DFT results

[DFT-PBEsol] VS2 (P42/mnm), shear strain of +2.25% between the [001] and [110] directions: density of electronic states g(E) within roughly 0.2 eV on either side of the Fermi level = 0.813 states/eV per atom, strain energy = 1.793 meV atom⁻¹, shear stress = 1.574 GPa
[BLYP] PdPt3In4 (Im-3m), under uniaxial strain of +1.5% in the [110] direction: density of electronic states g(E) within roughly 0.2 eV on either side of the Fermi level = 0.372 states/eV per atom
[vdW-DF] Ti2WAl2 (C2/m), 15 GPa: density of electronic states g(E) within roughly 0.2 eV on either side of the Fermi level = 0.656 states/eV per atom
[DFT-HSE06] TaCo3Al2 (P4/mmm): density of electronic states g(E) within roughly 0.2 eV on either side of the Fermi level = 0.311 states/eV per atom
[BEEF-vdW] CaGe2P2 (R-3m), using the SrGe2P2 cell parameters: density of electronic states g(E) within roughly 0.2 eV on either side of the Fermi level = 0.052 states/eV per atom
[DFT-PBEsol] Ca2CeAgS4 (P2/m): density of electronic states g(E) within roughly 0.2 eV on either side of the Fermi level = 1.180 states/eV per atom, spin polarization P close to the Fermi level = 94.02 %, highest spin magnetic moment among all atomic sites = 0.832 Bohr magnetons
[DFT-PBEsol] 1T-PdSe2 (P-3m1), +3.6% shear strain between [0001] and [1-100]: density of electronic states g(E) within roughly 0.2 eV on either side of the Fermi level = 0.406 states/eV per atom, average vF = 5.790 10⁵ m/s, strain energy = 1.637 meV atom⁻¹, shear stress = 0.920 GPa
[HISS] Ti2CSb (P63/mmc): density of electronic states g(E) within roughly 0.2 eV on either side of the Fermi level = 0.496 states/eV per atom
[WC] MnPtNiSn (F-43m), 4 GPa: density of electronic states g(E) within roughly 0.2 eV on either side of the Fermi level = 0.595 states/eV per atom, average vF = 4.992 10⁵ m/s, spin polarization P close to the Fermi level = -27.10 %, highest spin magnetic moment among all atomic sites = 3.501 Bohr magnetons
[optB88-vdW] Rh4Zn3Sb (I4/mmm): density of electronic states g(E) within roughly 0.2 eV on either side of the Fermi level = 0.221 states/eV per atom
[DFT-r2SCAN] PdS2 (Pnnm), under biaxial strain of +2.4% in the (100) plane: density of electronic states g(E) within roughly 0.2 eV on either side of the Fermi level = 0.546 states/eV per atom, strain energy = 8.062 meV atom⁻¹, mean in-plane stress σ∥ (positive = tensile) = 2.917 GPa
[DFT-r2SCAN] Sc2MnNi3 (Cmmm), under uniaxial strain of -0.8% in the [001] direction: density of electronic states g(E) within roughly 0.2 eV on either side of the Fermi level = 0.676 states/eV per atom, spin polarization P close to the Fermi level = -23.86 %, highest spin magnetic moment among all atomic sites = 3.772 Bohr magnetons
[DFT (LDA)] ScNi2 (Fd-3m), +2% uniaxial strain along [001], other dimensions held: density of electronic states g(E) within roughly 0.2 eV on either side of the Fermi level = 0.742 states/eV per atom
[OFR2] TaCo7 (Fm-3m): density of electronic states g(E) within roughly 0.2 eV on either side of the Fermi level = 0.928 states/eV per atom, spin polarization P close to the Fermi level = -69.34 %, highest spin magnetic moment among all atomic sites = 1.974 Bohr magnetons
[DFT-HSE06] Zr2Zn3Al3 (Pmmm), under biaxial strain of +1.5% in the (100) plane: density of electronic states g(E) within roughly 0.2 eV on either side of the Fermi level = 0.236 states/eV per atom
[DFT-r2SCAN] VMoPt8 (P4/m): density of electronic states g(E) within roughly 0.2 eV on either side of the Fermi level = 1.043 states/eV per atom, Hill shear modulus = 106.4 GPa, E_Hill = 283.0 GPa, elastic constant C11 = 404.1 GPa, elastic constant C12 = 195.9 GPa, elastic constant C13 = 226.9 GPa
[rVV10] FeRh4ZnCd2 (P4/mmm) (remark: not the ground state): density of electronic states g(E) within roughly 0.2 eV on either side of the Fermi level = 0.748 states/eV per atom, spin polarization P close to the Fermi level = 2.05 %, Hill shear modulus = 45.71 GPa, E_Hill = 124.8 GPa, elastic constant C11 = 234.0 GPa, elastic constant C12 = 90.18 GPa
[r2SCAN+SOC] LaNiCu2 (R3m): density of electronic states g(E) within roughly 0.2 eV on either side of the Fermi level = 0.476 states/eV per atom
[vdW-DF3-opt2] SrY4Se5 (R-3m): density of electronic states g(E) within roughly 0.2 eV on either side of the Fermi level = 0.399 states/eV per atom
[PBEsol+SOC] NiAg8 (I4/mmm): density of electronic states g(E) within roughly 0.2 eV on either side of the Fermi level = 0.349 states/eV per atom
[DFT-HSE06] La3AuN3 (P4/mmm), under uniaxial strain of +2.25% in the [100] direction: density of electronic states g(E) within roughly 0.2 eV on either side of the Fermi level = 0.223 states/eV per atom, strain energy = 4.566 meV atom⁻¹, uniaxial stress σ (positive in tension) = 3.606 GPa
[r2SCAN+D3(BJ)] HfZr2STe5 (Cm), +1% biaxial strain in the (001) plane: density of electronic states g(E) within roughly 0.2 eV on either side of the Fermi level = 0.161 states/eV per atom, strain energy = 0.823 meV atom⁻¹, mean in-plane stress σ∥ (positive = tensile) = 0.499 GPa
[optPBE-vdW] Au8In (I4/mmm), under uniaxial strain of -0.75% in the [110] direction (remark: doubtful): density of electronic states g(E) within roughly 0.2 eV on either side of the Fermi level = 0.329 states/eV per atom
[mBEEF] Mn2FePtCo2 (P4mm): density of electronic states g(E) within roughly 0.2 eV on either side of the Fermi level = 0.427 states/eV per atom, spin polarization P close to the Fermi level = 20.35 %, highest spin magnetic moment among all atomic sites = 3.658 Bohr magnetons